[DFT-PBE] indium gold antimonide InAuSb2 (P3m1), (11-20) face, 4.3 Å film: electronic density of states near the Fermi level (within about 0.2 eV) = 0.780 states/eV per atom